DFT results

* ordered La₂Se₂.₇₅S₀.₂₅ [Pm, #6]: N12 ΔE_mix vs. Pnma La₂S₃ and Pnma La₂Se₃ 2.461 meV atom⁻¹